Computed values

- cubic NbNi₂ (Fd3̄m, No. 227), -0.8% biaxial strain in the (001) plane: PET-OMat-S (machine-learned potential) total energy per atom referenced to zero strain 1.549 meV per atom, average in-plane normal stress (+ tensile, − compressive) -2.437 GPa
- tetragonal GaAl₄N₂P₃ (I4̄m2, No. 119), +1% uniaxial strain along [001], other dimensions held: TM total energy per atom referenced to zero strain 0.652 meV per atom, longitudinal stress in uniaxial tension (+) or compression (−) 1.322 GPa
- monoclinic CsK₂TlCl₄ (P2/m, No. 10), +1.5% biaxial strain in the (010) plane: PET-OMat-S (machine-learned potential) total energy per atom referenced to zero strain 1.273 meV per atom, average in-plane normal stress (+ tensile, − compressive) 0.380 GPa
- Hf4SnS7Se3 (P3m1), +0.8% uniaxial strain along [11-20]: r2SCAN+D3(BJ) total energy per atom referenced to zero strain 0.573 meV per atom, longitudinal stress in uniaxial tension (+) or compression (−) 1.057 GPa
- Ag2CdGeSe3Te (Cm), +1% uniaxial strain along [100]: SOGGA total energy per atom referenced to zero strain 0.351 meV per atom, longitudinal stress in uniaxial tension (+) or compression (−) 0.438 GPa
- Pd4Ag (R-3m), +2% uniaxial strain along [11-20], other dimensions held: PBEsol total energy per atom referenced to zero strain 5.039 meV per atom, longitudinal stress in uniaxial tension (+) or compression (−) 4.979 GPa
- trigonal In₄Ga₂N₃As₃ (P3m1, No. 156), +2.25% biaxial strain in the (0001) plane: PET-OMat-S (machine-learned potential) total energy per atom referenced to zero strain 6.784 meV per atom, average in-plane normal stress (+ tensile, − compressive) 2.292 GPa
- monoclinic AlAu₃O₆ (C2/m, No. 12), +1% uniaxial strain along [010], other dimensions held: r2SCAN total energy per atom referenced to zero strain 1.025 meV per atom, longitudinal stress in uniaxial tension (+) or compression (−) 3.098 GPa
- orthorhombic Fe₂CoAl₂Ga₂ (Fmmm, No. 69), -4.5% biaxial strain in the (001) plane, other dimensions held: PET-OMAD-S (machine-learned potential) total energy per atom referenced to zero strain 77.29 meV per atom, average in-plane normal stress (+ tensile, − compressive) -24.40 GPa
- MgZnHg2Te4 (I-42m), +3% biaxial strain in the (001) plane, other dimensions held: r2SCAN total energy per atom referenced to zero strain 15.66 meV per atom, average in-plane normal stress (+ tensile, − compressive) 2.385 GPa
- monoclinic Y₄SnSbS₂ (P2/m, No. 10), -1.6% biaxial strain in the (010) plane: MACE-MPA-0 (machine-learned potential) total energy per atom referenced to zero strain 4.748 meV per atom, average in-plane normal stress (+ tensile, − compressive) -1.905 GPa
- trigonal Mg₂Ga₂S₅ (P3̄m1, No. 164), -1% biaxial strain in the (0001) plane: r2SCAN+D3(BJ) total energy per atom referenced to zero strain 2.125 meV per atom, average in-plane normal stress (+ tensile, − compressive) -1.641 GPa